{"formula": "tetragonal V3NbCo4", "sg": "I4/mmm", "xc": "r2SCAN", "lattice constant a [Å]": 5.256, "unit-cell parameter c [Å]": 6.979, "density ρ [g cm⁻³]": 8.295, "average nearest-neighbour interatomic distance [Å]": 2.549}
{"formula": "delafossite silver aluminate", "sg": "R-3m", "case": "biaxial ε∥ = -0.75%, (10-10) plane", "experiment": "unstrained AgAlO2 (R-3m): a = 2.89, c = 18.27 Å", "xc": "r2SCAN", "lattice constant a [Å]": 2.882, "unit-cell parameter c [Å]": 18.24, "density ρ [g cm⁻³]": 6.370, "average nearest-neighbour interatomic distance [Å]": 1.953, "smallest first-neighbour distance of silver [Å]": 2.093, "longest Ag bond length in the first coordination shell [Å]": 2.093}